{"compound": "tetragonal Be3MnCoZn3", "space_group": "P-4m2, no. 115", "method": "LDA", "a-axis length [Å]": 3.493, "c lattice constant [Å]": 6.721, "D_calc [g cm⁻³]": 6.827, "average distance from each atom to its closest neighbor [Å]": 2.383, "mean interatomic distance between manganese and its 12 nearest neighbouring atoms [Å]": 2.485}
{"compound": "tetragonal ZrTiN2", "space_group": "P4/mmm, no. 123", "system": "(110) facet, 11.1 Å film", "method": "PBE", "average distance from each atom to its closest neighbor [Å]": 2.165, "height difference between the highest and lowest nuclei in the film [Å]": 9.037, "separation of the closest pair of atoms [Å]": 2.051}
{"compound": "NiB", "space_group": "Cmcm", "system": "(001) surface, 8.9 Å film", "method": "PBE", "surface energy γ [J m⁻²]": 2.49}
{"compound": "tetragonal GaAl2As3", "space_group": "I-4m2, no. 119", "system": "neutral Al_Ga center, 30-atom cell", "method": "HSE06@PBE", "calculated width of the largest electronic gap close to E_F [eV]": 2.081, "calculated energy of the lowest unoccupied state relative to the highest occupied state [eV]": 2.081}
{"compound": "rhombohedral HfSiC2", "space_group": "R3m, no. 160", "system": "(11-20) facet, 9.9 Å film", "method": "PBEsol", "electron affinity (EA) [eV]": 2.95}
{"compound": "orthorhombic ZrTi2O", "space_group": "Cmmm, no. 65", "method": "r2SCAN", "cell volume per atom [Å^3/atom]": 14.8}
{"compound": "rhombohedral MgZnSnGeO6", "space_group": "R3, no. 146", "system": "Cd_Zn center, 1 in 4", "method": "PBEsol", "a-axis length [Å]": 5.178, "c lattice constant [Å]": 14.03, "avg. dopant–NN distance (3 neighbors) [Å]": 2.141, "lattice volume change on a per-atom basis [%]": 2.069}
{"compound": "orthorhombic In2GaP3", "space_group": "Imm2, no. 44", "system": "(010) facet, 12.1 Å film", "method": "WC", "calculated band gap [eV]": 1.13}
{"compound": "antifluorite Mg2Sn", "space_group": "Fm-3m, no. 225", "system": "(111) facet, 7.8 Å film", "method": "PBE+D3(BJ)", "remark": "doubtful: the cell isn't fully relaxed", "surface energy γ [J m⁻²]": 0.64}
{"compound": "monoclinic Ga4AlAs5", "space_group": "Cm, no. 8", "system": "neutral Ga_As center (site 1 of 5), 30-atom cell, from the pure elements", "method": "LDA", "ΔE_f [eV]": 2.11}
{"compound": "GeLuScTiO6", "space_group": "R3", "method": "HSEsol", "calculated band gap [eV]": 2.87}
{"compound": "trigonal CdTe", "space_group": "P3m1, no. 156", "system": "Bi_Te center, 1 in 18", "method": "HSE06", "remark": "doubtful", "net spin magnetisation per cell [μ_B]": 1}
{"compound": "In2Te5", "space_group": "I4/m", "method": "SCAN", "E_f [eV per atom]": -0.27, "observed": "In2Te5 (phase not stated): formation enthalpy = -175.3 kJ/mol (298.15 K)"}
{"compound": "Al4Zr2C5", "space_group": "R-3m", "method": "r2SCAN", "N(E) within ~0.4 eV of E_F [states/eV per atom]": 0.152}
{"compound": "monoclinic HfTiO4", "space_group": "C2/m, no. 12", "system": "(100) facet, 18.3 Å film", "method": "PBE", "surface energy γ [J m⁻²]": 1.43}
{"compound": "orthorhombic Ta2NbC3", "space_group": "Immm, no. 71", "system": "(001) facet, 4.7 Å film", "method": "PBEsol", "work function [eV]": 4.27}
{"compound": "MoGeSi", "space_group": "I4mm", "system": "(110) surface, 9.2 Å film", "method": "PET-OMAD-S (machine-learned potential)", "surface energy γ [J m⁻²]": 1.87}
{"compound": "hexagonal CoNi", "space_group": "P-6m2, no. 187", "system": "(11-20) facet, 7.3 Å film", "method": "r2SCAN", "N(E) within ~0.2 eV of E_F [states/eV per atom]": 0.960, "spin polarization around the Fermi energy [%]": -70.27, "maximum local spin moment [μ_B]": 2.090}
{"compound": "zinc-blende SnGe", "system": "(110) facet, 6.6 Å film, hydrogen-capped", "method": "PBE", "E_surf with the bulk solid and H2 molecules as reference states [J m⁻²]": 0.416}
{"compound": "rhombohedral Sn2SSe", "space_group": "R-3m, no. 166", "method": "PBEsol", "a-axis length [Å]": 4.135, "c lattice constant [Å]": 20.19, "D_calc [g cm⁻³]": 5.807, "average distance from each atom to its closest neighbor [Å]": 2.900, "separation of the closest pair of atoms [Å]": 2.879}
{"compound": "rhombohedral NiPt", "space_group": "R-3m, no. 166", "system": "(11-20) facet, 9.3 Å film", "method": "PBEsol", "remark": "doubtful: it includes the strain energy of another functional's geometry", "surface energy γ [J m⁻²]": 2.71}
{"compound": "Bi2Sb2Se3Te3", "system": "Br substituting for Te (site 2 of 3) in a sheet, 1 in 6", "method": "SevenNet-0+D3(BJ) (machine-learned potential)", "substitution energy [eV]": -0.93}
{"compound": "trigonal Rb2IrF6", "space_group": "P-3m1, no. 164", "system": "neutral v_F center, 27-atom cell", "method": "r2SCAN", "net spin magnetisation per cell [μ_B]": 0.310, "maximum local spin moment [μ_B]": 0.448}
{"compound": "orthorhombic GeSiO4", "space_group": "C2221, no. 20", "system": "(110) facet, 15.2 Å film", "method": "r2SCAN", "electron affinity (EA) [eV]": 3.86}